{"compound": "InTi3N2", "space_group": "P63/mmc, hexagonal", "system": "neutral N vacancy", "method": "DFT-r2SCAN", "change in total cell magnetization due to one vacancy [Bohr magnetons]": 0.00}
{"compound": "A15 Nb3Pt", "space_group": "Pm-3n", "system": "(110) surface", "method": "DFT-r2SCAN", "γ_surf [J m-2]": 2.73}
{"compound": "ScSnO2(01-18)", "space_group": "R-3m, rhombohedral", "method": "DFT-r2SCAN", "γ_surf [J m-2]": 0.73}
{"compound": "Ba3SrNb2O9", "space_group": "P63/m, hexagonal", "method": "DFT-HSE06", "total magnetic moment per atom [μ_B/atom]": 0.00}
{"compound": "Mg2Ir5SiB2(110)", "space_group": "P4/mbm, tetragonal", "system": "slab: large", "method": "RPBE", "E_ads of CO (RPBE) [eV]": -1.10}
{"compound": "Sm3NS3", "space_group": "Pnma, orthorhombic", "method": "GW (G0W0 from r2SCAN)", "remark": "4f levels left out", "computed VBM–CBM gap [eV]": 2.50}
{"compound": "Ba3BiN", "space_group": "P63/mmc", "method": "DFT-r2SCAN", "formation energy per atom [eV per atom]": -1.04}
{"compound": "Zr3SnC", "space_group": "Cmcm", "method": "r2SCAN+rVV10", "Wulff shape elongation": 1.01, "equilibrium crystal shape (ECS) flatness": 1.15, "percentage of total facet area from the dominant form in the equilibrium morphology [%]": 31, "mean specific surface energy of the Wulff polyhedron [J m-2]": 2.01, "5 nm particle formation energy [eV per atom]": -0.516, "degree of sphericity of the equilibrium crystal habit": 0.93}
{"compound": "Cu24FeSn4W3S32", "space_group": "I-42m", "method": "DFT-r2SCAN", "computed VBM–CBM gap [eV]": 0.00}
{"compound": "Sr2Ag2Al", "space_group": "Fdd2", "method": "DFT-PBEsol", "formation energy per atom [eV per atom]": -0.28}
{"compound": "TiW2Re", "space_group": "F-43m, cubic", "method": "DFT-r2SCAN", "density ρ [g/cm^3]": 16.22, "decomposition energy (negative if stable) [meV per atom]": 35, "cohesive energy [eV per atom]": 7.24, "electronic DOS g(EF) [per eV per atom]": 0.43}
{"compound": "SrMgCu4(100)", "space_group": "F-43m, cubic", "method": "DFT-r2SCAN", "work function [eV]": 3.21}
{"compound": "Nd11Ir4In9(100)", "space_group": "Cmmm, orthorhombic", "method": "DFT-r2SCAN", "γ_surf [J m-2]": 1.04}
{"compound": "In7V8WO28", "space_group": "C2, monoclinic", "method": "r2SCAN+U", "K0 [GPa]": 134}
{"compound": "Zr8Pd3In(001)", "space_group": "P4/mmm, tetragonal", "method": "DFT-r2SCAN", "work function [eV]": 4.24}
{"compound": "ScSiI", "space_group": "P-3m1, trigonal", "method": "r2SCAN+rVV10", "modulus of rigidity [GPa]": 16, "Young's modulus (Y) [GPa]": 42}